[DFT (r2SCAN)] NbTi₅C₄ (space group C2/m, No. 12): volume = 12.3 Å³ per atom
[r2SCAN+rVV10] BC₃₅N₂ (space group Cm, No. 8): volume = 8.9 Å³ per atom
[r2SCAN+rVV10] VRb₃Se₄ (space group Pnma, No. 62): volume = 33.1 Å³ per atom
[DFT (r2SCAN)] SiOS3 (space group P31): volume = 25.9 Å³ per atom